Calculated properties

Task: estimate the SevenNet-l3i5+D3(BJ) (machine-learned potential) result for monoclinic K4NaCl5 (potassium sodium chloride) (#12) (-1% equibiaxial strain in (001)).
Answer: energy difference ΔE with respect to the unstrained lattice 0.684 meV per atom and mean in-plane stress (negative in compression) -0.388 GPa

Q: What does MACE-MPA-0 (machine-learned potential) give for monoclinic GaIn3P2As2 (#8) (-1% strain applied along the [010] axis)?
A: The energy difference ΔE with respect to the unstrained lattice is 0.601 meV per atom and the longitudinal stress in uniaxial tension (+) or compression (−) is -0.725 GPa.

Task: estimate the DFT-PBE result for a sheet of InSe (+1.2% uniaxial strain in its plane, at right angles to a shortest lattice vector).
Answer: energy difference ΔE with respect to the unstrained lattice 0.536 meV per atom and uniaxial stress (tension positive) 0.557 N/m

Q: What does PET-OMat-S (machine-learned potential) give for monoclinic AlBN2 (#8) (-1% equibiaxial strain in (001))?
A: The energy difference ΔE with respect to the unstrained lattice is 3.007 meV per atom and the mean in-plane stress (negative in compression) is -5.489 GPa.

Task: estimate the MACE-MPA-0 (machine-learned potential) result for Ga6P4SbAs (Pm) (-2.4% biaxial strain in the (001) plane).
Answer: energy difference ΔE with respect to the unstrained lattice 12.41 meV per atom and mean in-plane stress (negative in compression) -3.774 GPa

Task: estimate the SevenNet-0 (machine-learned potential) result for an ultrathin sheet of Mo3S4Se2 (biaxially strained in plane by +0.5%).
Answer: energy difference ΔE with respect to the unstrained lattice 0.707 meV per atom and mean in-plane stress (σxx + σyy)/2 (negative in compression) 0.743 N/m

Task: estimate the PET-OMAD-S (machine-learned potential) result for orthorhombic W3MoO12 (tungsten molybdenum oxide) (#25) (+0.8% strain applied along the [010] axis).
Answer: energy difference ΔE with respect to the unstrained lattice 0.568 meV per atom and longitudinal stress in uniaxial tension (+) or compression (−) 1.633 GPa

Task: estimate the PET-MAD-S 1.6 (machine-learned potential) result for B27 TiSi (-0.8% equibiaxial strain in (010)).
Answer: energy difference ΔE with respect to the unstrained lattice 1.635 meV per atom and mean in-plane stress (negative in compression) -2.133 GPa

Task: estimate the PET-MAD-S 1.6 (machine-learned potential) result for MgCdTe2 (P3m1) (+3% uniaxial strain along [11-20]).
Answer: energy difference ΔE with respect to the unstrained lattice 3.428 meV per atom and longitudinal stress in uniaxial tension (+) or compression (−) 1.041 GPa

Q: What does PET-OMAD-S (machine-learned potential) give for PbSnF4 (C2221) (+2% biaxial strain in the (010) plane, other dimensions held)?
A: The energy difference ΔE with respect to the unstrained lattice is 3.531 meV per atom and the mean in-plane stress (negative in compression) is 1.530 GPa.

Task: estimate the PBE+D3(BJ) result for WMo3S4Se4 (P3m1) (+2% biaxial strain in the (0001) plane).
Answer: energy difference ΔE with respect to the unstrained lattice 10.93 meV per atom and mean in-plane stress (negative in compression) 4.733 GPa

Q: What does DFT-PBEsol give for monoclinic HfZrO4 (hafnium zirconium oxide) (#7) (-2.4% (001) biaxial strain, out-of-plane dimension fixed)?
A: The energy difference ΔE with respect to the unstrained lattice is 21.18 meV per atom and the mean in-plane stress (negative in compression) is -12.40 GPa.

Q: What does MACE-MPA-0 (machine-learned potential) give for tetragonal Pb2TiSnO6 (lead titanium tin oxide) (#107) (-1.5% (001) biaxial strain, out-of-plane dimension fixed)?
A: The energy difference ΔE with respect to the unstrained lattice is 6.386 meV per atom and the mean in-plane stress (negative in compression) is -5.282 GPa.

Task: estimate the SevenNet-l3i5 (machine-learned potential) result for rhombohedral Cd2SSe (#160) ([11-20]–[0001] shear strain: +3.6%).
Answer: energy difference ΔE with respect to the unstrained lattice 1.507 meV per atom and shear stress component 0.476 GPa

Task: estimate the DFT-PBEsol result for orthorhombic TiHfSrBaO6 (#47) (+0.75% strain applied along the [001] axis).
Answer: energy difference ΔE with respect to the unstrained lattice 0.641 meV per atom and longitudinal stress in uniaxial tension (+) or compression (−) 2.091 GPa

Q: What does PBE+D3(BJ) give for rhombohedral Sb2Se2Te (#160) (+2% equibiaxial strain in (0001))?
A: The energy difference ΔE with respect to the unstrained lattice is 5.567 meV per atom and the mean in-plane stress (negative in compression) is 1.587 GPa.